- HfZrO4 (hafnium zirconate) in P21/m, #11, +1% uniaxial strain along [100]: PBEsol volume 11 Å³/atom